First-principles data

formula, symmetry, case, theory, mean outward NN displacement Δr around the defect [Å], maximum host-atom displacement [Å]
monoclinic Nb5W2Mo5, C2/m, "neutral molybdenum vacancy (next to 2 Mo and 6 Nb), 36 atoms per supercell", r²SCAN, -0.055, 0.075